Simulation summary

At the HSE06 level, the neutral O interstitial (O_i) in trigonal lutetium trihydride (supercell size: 24 atoms) shows a theoretical largest eigenvalue gap in the neighborhood of the Fermi level of 1.681 eV and a theoretical electronic gap between occupied and empty levels of 1.681 eV.
At the r2SCAN level, a Nb4Pt(001) slab (C2/m) (film thickness 8.2 Å) shows a mean NN distance of 2.686 angstrom, a vertical distance between the film's topmost and bottommost nuclei of 7.265 angstrom and a minimum nearest-neighbour distance of 2.561 angstrom.
According to r2SCAN, CaNiSi3 (I4mm) has an E_f of -0.49 eV atom⁻¹.
At the HSE06 level, Al3InMo2Sc (Fmm2) shows an E_f of -0.28 eV atom⁻¹.
According to LDA, a neutral Ca vacancy (V_Ca) in calcium hexafluorosilicate (CaSiF6) (Fm-3m) (pure-element reservoirs, 32-atom supercell) (remark: doubtful: it includes the strain energy of another functional's geometry) has a formation enthalpy of 15.11 eV.
At the HSE06 level, InMgPt2 (P4/mmm) shows a density of electronic states g(E) within roughly 0.4 eV on either side of the Fermi level of 0.224 states/eV per atom.
According to HSE03, iron(II) fluoride (FeF2) (C2/m) (remark: not the ground state; doubtful) has a theoretical electronic band gap of 2.43 eV.
At the PBEsol+DMFT level, a Fe substitutional on Cu (Fe_Cu) (site 1 of 5) in Co3Cu5Ni2 (P3m1) (20% Fe doping) shows a highest long-lived on-site d-electron moment in the paramagnetic (PM) phase of 2.042 μ_B and a largest equal-time local magnetic moment of any d shell of 2.470 μ_B.